Zr5Si2Se2 [Cmce] | r2SCAN | N_4d(EF) of Zr in states/(eV·Zr atom): 0.59 | N_3p(EF) of Si in states/(eV·Si atom): 0.083 | N_4p(EF) of Se in states/(eV·Se atom): 0.087
Cr2FeC2 [#63] | r2SCAN | N_3d(EF) of Cr in states/(eV·Cr atom): 0.81 | N_3d(EF) of Fe in states/(eV·Fe atom): 0.96 | N_2p(EF) of C in states/(eV·C atom): 0.10
La2GaSb [#63] | r2SCAN+rVV10 | N_5d(EF) of La in states/(eV·La atom): 0.56 | N_4f(EF) of La in states/(eV·La atom): 0.048 | N_4s(EF) of Ga in states/(eV·Ga atom): 0.005 | N_4p(EF) of Ga in states/(eV·Ga atom): 0.44 | N_5s(EF) of Sb in states/(eV·Sb atom): 0.002 | N_5p(EF) of Sb in states/(eV·Sb atom): 0.085
K4CaCe3S8 [#166] | r2SCAN+rVV10 | N_3d(EF) of Ca in states/(eV·Ca atom): 0.022 | N_5d(EF) of Ce in states/(eV·Ce atom): 0.045 | N_4f(EF) of Ce in states/(eV·Ce atom): 4.45 | N_3p(EF) of S in states/(eV·S atom): 0.057
Rh2IrPt6 [#2] | r2SCAN | N_4d(EF) of Rh in states/(eV·Rh atom): 1.78 | N_5d(EF) of Ir in states/(eV·Ir atom): 1.97 | N_5d(EF) of Pt in states/(eV·Pt atom): 1.06
ZrVRh6 [#123] | r2SCAN | N_4d(EF) of Zr in states/(eV·Zr atom): 0.23 | N_3d(EF) of V in states/(eV·V atom): 0.63 | N_4d(EF) of Rh in states/(eV·Rh atom): 0.56
Tl2MnNpTe4 [#10] | r2SCAN+rVV10 | N_5p(EF) of Te in states/(eV·Te atom): 0.098
SrLa2Bi2 [#127] | r2SCAN+rVV10 | N_4d(EF) of Sr in states/(eV·Sr atom): 0.24 | N_5d(EF) of La in states/(eV·La atom): 0.43 | N_4f(EF) of La in states/(eV·La atom): 0.041 | N_6s(EF) of Bi in states/(eV·Bi atom): 0.004 | N_6p(EF) of Bi in states/(eV·Bi atom): 0.048